Calculated properties

| Crystal | Symmetry | System | Method | Remark | Result | experiment |
|---|---|---|---|---|---|---|
| monoclinic ordered Si₀.₅Sn₀.₂₅Ge₀.₂₅ | Cc, no. 9 | -2% axial strain in the [001] direction | HSEsol | - | lowest optical phonon at the zone centre (negative if imaginary) 77.13 cm⁻¹ | - |
| Ti2Al5 | C2/m | - | r2SCAN+rVV10 | - | volume 15.8 Å³ per atom | - |
| triclinic CoSnCl₅F | P1, no. 1 | at 0.5 GPa | HSE06 | - | lowest optical phonon at the zone centre (negative if imaginary) 82.35 cm⁻¹ | - |
| cubic intermetallic Ta₂WTi | F-43m, no. 216 | - | PET-OMAD-S (machine-learned potential) | - | bulk modulus 178 GPa | - |
| monoclinic Ba₂N₂F | C2/c, no. 15 | - | PBEsol | - | volume 19.1 Å³ per atom | - |
| antiperovskite Fe₄N | - | - | rev-vdW-DF2 | - | density of states within about 0.4 eV of the Fermi level 1.064 states/eV per atom; spin polarisation near the Fermi level -44.35 %; largest spin moment on one atom 2.925 μB | ordered moment = 2 μB (perovskite type, for Fe, Fe(f) site) |
| monoclinic ordered Al₀.₂₅Ga₀.₇₅O | C2, no. 5 | - | SevenNet-0 (machine-learned potential) | - | energy of formation -1.70 eV per atom | - |
| tetragonal BaPt₃P (barium platinum phosphide) | P4mm, no. 99 | - | PET-MAD-S 1.6 (machine-learned potential) | without LO-TO splitting | top optical phonon 343 cm⁻¹ | - |
| tetragonal ordered CaCuSb₀.₂₅As₀.₇₅ | I4mm, no. 107 | - | HSE06 | doubtful | theoretical smallest direct gap 0.309 eV | - |
| CuTl3As2Se2 | P-4m2 | - | r2SCAN | - | lowest optical phonon at the zone centre (negative if imaginary) 23.91 cm⁻¹; mean lattice thermal conductivity at 300 K 3.284 W/(m K); lattice thermal conductivity across the c axis at 300 K 3.571 W/(m K); mean lattice thermal conductivity at 300 K with a single isotope of each element 3.292 W/(m K) | - |
| TlCdRhCl6 | P312 | +1% biaxial strain in the (10-10) plane | HSE06 | - | lowest optical phonon at the zone centre (negative if imaginary) 28.04 cm⁻¹ | - |
| monoclinic CaZrHf₂O₇ (calcium zirconium hafnium oxide) | C2, no. 5 | biaxial ε_∥ = +2%, (001) plane | r2SCAN | - | volume 15.7 Å³ per atom | - |